Calculated properties

| Compound | Symmetry | Case | Theory | Largest persistent d-electron local moment in the paramagnet [μ_B] | Maximum short-time (τ = 0) d-shell moment [μ_B] |
|---|---|---|---|---|---|
| ScPd2Ni | P4/mmm | neutral missing Sc atom, 32-atom cell | PBEsol+DMFT | 0.544 | 1.024 |